Calculated properties

[one-shot HSE06 on r2SCAN+rVV10 orbitals and geometries] a free-standing (001) film of 6 cation layers cut from monoclinic (P21/c) ZrO2, 2×1 cell, bare, doped with 2 Dy for Zr and 1 O vacancy per 54 Å² cell, dopants in the second cation layer (remark: the same calculation in r2SCAN+rVV10 missed its lab check; includes a lasting rearrangement of the host; includes the doped film's leaving its phase with the dopants in the middle): E_seg(Dy) vs. slab center, negative means segregation is favored = -0.311 eV per Dy
[r2SCAN on r2SCAN+rVV10 geometries] a free-standing (-111) film of 6 cation layers cut from monoclinic (P21/c) Hf0.5Zr0.5O2, Hf and Zr in alternate planes, bare, doped with 2 Dy for Hf and 1 O vacancy per 44 Å² cell, dopants in the second cation layer (remark: the same calculation in r2SCAN+rVV10 missed its lab check; includes a move of the O vacancy to the surface): E_seg(Dy) vs. slab center, negative means segregation is favored = -0.472 eV per Dy